[GGA-PBEsol] trigonal Ru₅Rh (#164), under biaxial strain of +2.4% in the (0001) plane: density of states within about 0.4 eV of the Fermi energy = 0.969 states/eV per atom
[GGA-PBEsol] YNi4B (P6/mmm): density of states within about 0.4 eV of the Fermi energy = 0.558 states/eV per atom
[GGA-PBEsol] Ru2CoNiSi8 (P4mm), at 3 GPa: density of states within about 0.4 eV of the Fermi energy = 0.399 states/eV per atom
[MS2] MgAl (Imma): density of states within about 0.4 eV of the Fermi energy = 0.402 states/eV per atom
[WC] hexagonal V₅Si₃: density of states within about 0.4 eV of the Fermi energy = 0.940 states/eV per atom, highest spin moment of any atom = 0.001 Bohr magnetons
[GGA-PBEsol] orthorhombic TiIrSi (#62), [010] axis strained by +3.6%, remaining dimensions unchanged: density of states within about 0.4 eV of the Fermi energy = 0.670 states/eV per atom, strain energy = 18.40 meV atom⁻¹, uniaxial normal stress (compression negative) = 11.36 GPa
[LDA] orthorhombic Ti₃Nb₂VN₆ (#38): density of states within about 0.4 eV of the Fermi energy = 0.465 states/eV per atom
[GGA-PBEsol] orthorhombic NbTi₃O₈ (#71), (001) in-plane biaxial strain of -1.5%, no out-of-plane cell relaxation (remark: doubtful: the average over energy may be far from the value at the Fermi level itself, and can even change the other way): density of states within about 0.4 eV of the Fermi energy = 0.341 states/eV per atom
[r²SCAN] orthorhombic Ti₅VO₁₀ (#38), under biaxial strain of +3% in the (001) plane: density of states within about 0.4 eV of the Fermi energy = 0.462 states/eV per atom, spin polarisation in the vicinity of the Fermi level = 54.04 %, highest spin moment of any atom = 1.722 Bohr magnetons
[GGA-PBEsol] Zr10AlSi6Sn (P-31m): density of states within about 0.4 eV of the Fermi energy = 0.602 states/eV per atom
[optB88-vdW] tetragonal ordered Cd₁.₅Mg₀.₅SnO₃ (#99) (remark: doubtful: the average over energy may be far from the value at the Fermi level itself, and can even change the other way): density of states within about 0.4 eV of the Fermi energy = 0.073 states/eV per atom
[rev-vdW-DF2] trigonal Hf₃Pb₃C₄Ge₂ (#156): density of states within about 0.4 eV of the Fermi energy = 0.397 states/eV per atom